Calculations on a (001) slab of NiAu2 in C2/m (13.4 Å thick film) with HSE06 (remark: doubtful) yield a work function φ of 4.7 eV.

With r²SCAN, we obtain for a (110) slab of Co2ZnGe in P4/mmm (6.0 Å thick film) a work function φ of 4.8 eV.

With BEEF-vdW, we obtain for a sheet of Ta2WMo2S10 in Cm (2 layers) a work function φ of 6.1 eV.

Calculations on a (100) slab of Au3GeSb in P-1 (8.5 Å thick film) with PBEsol+D3(BJ) yield a work function φ of 4.5 eV.

With LDA, we obtain for a 2D sheet of manganese thiogallate in R3m (1 layer thick) (remark: doubtful) a work function φ of 5.8 eV.

With rVV10, we obtain for a 2D sheet of TaCoTe5 in Cmcm (2-layer) a work function φ of 5.0 eV.

With PBEsol, we obtain for a (100) slab of Ba3Pt7Ga2 in C2/m (9.2 Å thick film) a work function φ of 3.5 eV.

Calculations on a (100) slab of Sr2Pd2Al in Fdd2 (5.1 Å thick film) with PBEsol yield a work function φ of 2.9 eV.

With HSE06, we obtain for a (110)-cut slab of NiAu2Zn (thickness ≈ 8 Å, Cu substituted for the outermost Au) a work function φ of 4.3 eV.

With r²SCAN, we obtain for a (100) slab of Ta3W2Mo in P2/m (5.6 Å thick film) a work function φ of 3.9 eV.

With PBEsol, we obtain for a (110) slab of Ti5RuFe4 in P4/mmm (6.3 Å thick film) a work function φ of 4.6 eV.

Calculations on the (110) surface of Y3Cu2 in Cmmm (12.7 Å film) with mBEEF yield a work function φ of 3.2 eV.